Within MACE-MPA-0 (machine-learned potential), WCr2P3 (space group P-6m2) is found to have a heat of formation of -0.44 eV per atom.
Within SevenNet-0 (machine-learned potential), monoclinic Ni3In2Bi2 (space group C2/m, no. 12) is found to have a cell volume per atom of 19.6 Å³ per atom.
RuCoSi2 (space group P21) was studied in GGA-PBE, where its heat of formation equals -0.58 eV per atom.
Within GGA-PBE, the (1 1 0) surface plane of chalcopyrite zinc tin arsenide (8.3 Å slab) is found to have an E_vac − E_CBM of 4.39 eV.